First-principles data

## Tl3Ba2US6 (C2/m)
r²SCAN+rVV10 shifted to the HSE06 gap results
calculated onset–gap separation (E_onset − E_gap): 0.49 eV
lowest photon energy with direct absorption coefficient α_dir ≥ 10 μm⁻¹: 3.27 eV
direct optical absorption coefficient α at λ = 589 nm: 0.00 per μm
maximum theoretical PV efficiency for a 0.5-micrometer-thick absorber (direct absorption only): 6.9 %

## La₂MgPd₃Ge₄ (P-4m2)
r2SCAN meta-GGA results
CIELAB lightness: 74
CIE a*: 0.00
b* coordinate in CIELAB colour space: 3
C* value in CIELAB color space: 3

## HfGeMoO₆ (P4₂nm)
HSE06 hybrid DFT results
calculated direct band gap: 1.85 eV

## Y3BBi (Pm-3m)
r²SCAN+rVV10 results
CIELAB lightness: 70
CIE a*: 5
b* coordinate in CIELAB colour space: 3
C* value in CIELAB color space: 5

## Y₂Fe₁₅Al₂ (R-3m)
r2SCAN meta-GGA results
magnetization M: 1.93 μB/atom

## YBi₂ScO₆ (R3)
r²SCAN shifted to the HSE06 gap with spin–orbit coupling results
RI (long-wavelength limit): 2.27
clamped-ion dielectric permittivity ε(∞): 5.17
index of refraction at 589 nm: 2.37
long-wavelength refractive-index anisotropy: 0.050
Δn at 589 nm: 0.066
Abbe's number: 17

## Sr2Ni4GeAs3 (P-4m2)
r2SCAN meta-GGA results
abs. cross section per particle volume (small sphere in water, 400–700 nm): 28 μm²/μm³
abs. cross section per particle volume (small sphere in water, 700–1350 nm): 7.6 μm²/μm³

## Zr₅RuSb₂ (I4/mcm)
r2SCAN meta-GGA results
intraband plasma frequency: 2.45 eV
RMS Fermi velocity: 2.31 ×10⁵ m/s
ρ_0 × λ: 21.0 ×10⁻¹⁶ Ω m²
lowest plasma frequency ω_p: 2.28 eV
maximum Drude plasma frequency: 2.75 eV
resistivity scaling figure of merit ρλ for the best axis: 16.3 ×10⁻¹⁶ Ω m²

## LaPt₂CuZn (I-4m2)
r2SCAN meta-GGA results
elastic constant C11: 152 GPa
elastic constant C12: 87.5 GPa
elastic constant C13: 117 GPa
elastic constant C33: 167 GPa
elastic constant C44: 23.7 GPa
elastic constant C66: 21.8 GPa

## C₁₄H₃₀O₂₂S₂Zn (P-1)
r²SCAN+rVV10 results
Zn 3d orbital occupancy per atom: 10
barycentre of the filled part of the Zn 3d band referenced to the valence band edge E_v: -3.76 eV
H 1s orbital occupancy per atom: 0.4
barycentre of the filled part of the H 1s band referenced to the valence band edge E_v: -7.02 eV
C 2p orbital occupancy per atom: 2.7
barycentre of the filled part of the C 2p band referenced to the valence band edge E_v: -5.19 eV

## Ca₃Ir₄Ge₁₃ (Pm-3n)
r2SCAN meta-GGA results
electric field gradient V_zz at Ca: 2.85 ×10²¹ V/m²
η of the EFG at Ca: 0.00
Ca quadrupolar coupling constant C_Q (absolute value): 2.81 MHz
maximum calcium nuclear quadrupole resonance (NQR) frequency: 0.602 MHz

## FrNaHgSe₂ (Cmme)
HSE06 hybrid DFT results
calculated direct band gap: 2.90 eV
calculated electronic band gap E_g with SOC included: 2.71 eV
calculated SOC-corrected minimum direct gap: 2.85 eV

## Ti₂ZnGa (Fm-3m)
r2SCAN meta-GGA results
Ti 3d orbital occupancy per atom: 3.1
mean energy of the filled titanium 3d states measured from the Fermi level: -1.72 eV
Zn 3d orbital occupancy per atom: 9.9
mean energy of the filled zinc 3d states measured from the Fermi level: -7.76 eV
Ga 4s orbital occupancy per atom: 1.3
mean energy of the filled gallium 4s states measured from the Fermi level: -7.25 eV

## Cu₅Zn₂Ga₂ (C2/m)
r2SCAN meta-GGA results
Cu 3d orbital occupancy per atom: 9.8
mean energy of the filled copper 3d states measured from the Fermi level: -3.48 eV
Zn 3d orbital occupancy per atom: 10
mean energy of the filled zinc 3d states measured from the Fermi level: -7.71 eV
Ga 4s orbital occupancy per atom: 1.4
mean energy of the filled gallium 4s states measured from the Fermi level: -6.98 eV

## Sr₈AgGa₂ (C2/m)
r2SCAN meta-GGA results
electric field gradient V_zz at Ag: 3.92 ×10²¹ V/m²
η of the EFG at Ag: 0.81
electric field gradient V_zz at Ga: -4.68 ×10²¹ V/m²
η of the EFG at Ga: 0.59
Ga quadrupolar coupling constant C_Q (absolute value): 19.4 MHz
maximum gallium nuclear quadrupole resonance (NQR) frequency: 10.2 MHz

## Ba₂LuO₄ (I4/mmm)
r2SCAN meta-GGA results
Ba-5d N(E_F) per eV per Ba atom: 0.055
Lu-5d N(E_F) per eV per Lu atom: 0.027
Lu-4f N(E_F) per eV per Lu atom: 0.53
O-2p N(E_F) per eV per O atom: 0.85